First-principles data

Calculations on eldfellite-type NaV(SO4)2 (T = 300 K) with r2SCAN+U yield a median lifetime (heat carriers along the worst direction) of 1.4 ps. With DFT-r2SCAN, we obtain for the calcium nitride CaN (space group #12) (T = 600 K) a median lifetime (heat carriers) of 2.0 ps. With DFT-r2SCAN, we obtain for the rubidium vanadium oxide RbVO3 (space group #57) (T = 300 K) a median lifetime (heat carriers along the best direction) of 0.87 ps. Calculations on RaPbSi2O6 (space group #63) (T = 300 K) with DFT-r2SCAN yield a median lifetime (heat carriers along the best direction) of 1.0 ps. Calculations on scheelite-type NaReO4 (T = 300 K) with DFT-r2SCAN yield a median lifetime (heat carriers) of 2.8 ps. With DFT-r2SCAN, we obtain for LaP5O14 (space group #14) (T = 300 K) a median lifetime (heat carriers along the best direction) of 1.9 ps. Calculations on Na2S2O8 (space group P-1) (at 300 K) with DFT-r2SCAN yield a median lifetime (heat carriers) of 2.0 ps. With DFT-r2SCAN, we obtain for LiPbP3O9 (space group #2) (T = 300 K) a median lifetime (heat carriers along the best direction) of 2.7 ps. With DFT-r2SCAN, we obtain for the copper molybdenum oxide Cu3Mo2O9 (space group #2) (T = 300 K) a median lifetime (heat carriers along the worst direction) of 2.5 ps. With r2SCAN+rVV10, we obtain for the manganese platinum sulfide Mn3PtS8 (space group #166) (T = 600 K) a median lifetime (heat carriers along the worst direction) of 26 ps. With DFT-r2SCAN, we obtain for K2Pd(SO4)2 (space group P-1) (at 300 K) a median lifetime (heat carriers along the worst direction) of 4.0 ps. Calculations on CsAlF4·2H2O (space group #15) (T = 300 K) with DFT-r2SCAN yield a median lifetime (heat carriers) of 2.7 ps. With r2SCAN+rVV10, we obtain for AuSiF6 (space group #2) (T = 300 K) a median lifetime (heat carriers along the best direction) of 5.9 ps. Calculations on Sc2(HPO3)3 (space group #176) (T = 300 K) with DFT-r2SCAN yield a median lifetime (heat carriers along the worst direction) of 8.4 ps.